HSE06@PBE run on MgGe2ZrO5 (No. 156), +1.5% biaxial strain in the (0001) plane, other dimensions held finished: calculated minimum direct energy gap = 2.660 eV